DFT results

clean c-TaN(100), distorted, MoCl5 adsorbed on a full inhibitor layer of bis(dimethylamino)dimethylsilane (bound by SiMe2(NMe2)2 → SiC4H12N* + C2H6N*; 1.3 per nm²), less one molecule per cell,, slab cell with a surface area of 1.54 nm² / r2SCAN+rVV10 (remark: the ideal slab's distortion is peculiar to this cell) / shortest distance from the molecule's Cl to the surface's Ta 2.41 Å / height of the precursor Mo atom above the topmost heavy atom of the undisturbed layer -1.5 Å / Bader net charge of the adsorbate -1.80 e